Calculated properties

According to r²SCAN-D4//ωB97X-D3(BJ), dissociative electron attachment to gas-phase ReO₃F yielding ReO₂F⁻ + O (remark: not checked against measurements) has a thermodynamic energy threshold E_thr at 0 K of 4.28 eV.
According to r²SCAN-D4//ωB97X-D3(BJ), the gas-phase dissociative ionization e⁻ + V(OMe)2 → V(OMe) + OCH3⁺ (rearranged) + 2 e⁻ (remark: not checked against measurements) has a thermodynamic energy threshold E_thr at 0 K of 12.07 eV.
At the ωB97M-V//ωB97X-D3(BJ) level, the gas-phase ion-pair formation e⁻ + SiF4(py) → SiF3(py)⁺ + F⁻ + e⁻ (py: pyridine) (remark: not checked against measurements) shows a thermodynamic energy threshold E_thr at 0 K of 8.12 eV.
According to ωB97M-V//ωB97X-D3(BJ), the gas-phase dissociative ionization e⁻ + AlH(OSiMe3) → AlH + OSiMe3⁺ (rearranged) + 2 e⁻ (remark: not checked against measurements) has a thermodynamic energy threshold E_thr at 0 K of 10.05 eV.